DFT results

| Formula | Symmetry | Case | Method | Remark | Total spin magnetic moment of the cell [μ_B] | Highest spin magnetic moment among all atomic sites [μ_B] |
|---|---|---|---|---|---|---|
| Li2HfWO6 | R3 | zinc on the lithium site (3-fold site), on 1 of 8 sublattice sites | DFT-PBE | doubtful | 0.247 | 0.097 |
| aluminium niobate (AlNbO4) | Pbcn | nitrogen on the oxygen site (next to 1 Al and 2 Nb), on 1 of 32 sublattice sites | DFT-PBE | - | 1 | 0.877 |
| zircon-type yttrium orthophosphate | - | neutral vacant phosphorus site, cell size N_atoms = 36 | DFT (LDA) | - | 5 | 1.332 |
| ScInN2 | Amm2 | neutral vacant indium site (site 3 of 3), cell size N_atoms = 24 | optB88-vdW | doubtful | 0.278 | 0.041 |
| MgH4As2O8 | P-1 | silicon on the arsenic site (site 1 of 2), on 1 of 4 sublattice sites | DFT-PBE | - | 1 | 0.262 |
| Ge7Si | P3m1 | phosphorus on the silicon site, on 1 of 4 sublattice sites | PW91 | doubtful | 0.025 | 0.005 |
| InSc3O6 | R3 | lead on the indium site, on 1 of 4 sublattice sites | DFT-PBEsol | - | 1 | 0.235 |
| Ge5HfN8 | I-4 | Sb substituting for Ge (site 2 of 2), 1 in 10 | SCAN | - | 0.925 | 0.185 |
| InGaAlP3 | P3m1 | neutral vacant phosphorus site (next to 3 Al and 1 Ga), cell size N_atoms = 36 | DFT-PBE | doubtful | 0.334 | 0.022 |
| GaAlN2 | P4/mmm | neutral vacant gallium site, 32-atom simulation cell, +0.8% equibiaxial strain parallel to (001) | DFT (LDA) | doubtful: the moment doesn't fit the electron count, so bands are partly filled on this k-mesh | 1.271 | 0.129 |
| magnesium peroxide (MgO2) | R-3m | scandium on the magnesium site, on 1 of 8 sublattice sites | DFT-PBE | doubtful | 0.250 | 0.047 |
| Sn4Se7S | P3m1 | antimony on the selenium site (site 3 of 3), on 1 of 21 sublattice sites | DFT (LDA) | - | 1 | 0.287 |
| KMgAs | P4/nmm | bismuth on the magnesium site, on 1 of 8 sublattice sites | DFT-PBE | doubtful: the moment doesn't fit the electron count, so bands are partly filled on this k-mesh | 0.702 | 0.150 |
| InGa2AlO6 | Cm | neutral Ga vacancy (site 2 of 2), 30-atom cell | DFT-PBE | - | 3 | 0.661 |
| RuCo3Si4 | R3 | aluminum on the silicon site (next to 6 Co, 1 Ru and 6 Si), 6.25% Al doping | DFT-PBEsol | - | 3.906 | 0.308 |
| Al2AsPO8 | I-4 | mercury on the aluminum site, on 1 of 4 sublattice sites | DFT (LDA) | - | 1 | 0.171 |